DFT results

When Ti6O11 [P-1] is calculated with r2SCAN+U, the m_e* is 3.00 m₀.
When HfP2O7 [P21/c] is calculated with r²SCAN, the m_e* is 1.70 m₀.
We ran r2SCAN+rVV10 on C14H12ClN5 [P-1] and found that its m_e* is 14.00 m₀.
We ran r2SCAN+U on TcMnBaO6 [P312] and found that its m_e* is 5.10 m₀.
When Cu3VSe2S2 [Cmm2] is calculated with r²SCAN, the m_e* is 2.10 m₀.
We ran r2SCAN+U on V4O7 [P-1] and found that its m_e* is 3.10 m₀.
We ran r²SCAN on NiMgEuH4 [P213] and found that its m_e* is 1.30 m₀.
When IrNiSbO6 [P42nm] is calculated with r2SCAN+U, the m_e* is 2.20 m₀.
We ran r²SCAN on Mg4CN4 [Pnma] and found that its m_e* is 0.45 m₀.
We ran r2SCAN+rVV10 on C12H11F3N6 [P-1] and found that its m_e* is 15.00 m₀.
We ran r²SCAN on Y2Si4CN6 [P21/c] and found that its m_e* is 1.80 m₀.
When KOCN [R3m] is calculated with r²SCAN, the m_e* is 0.67 m₀.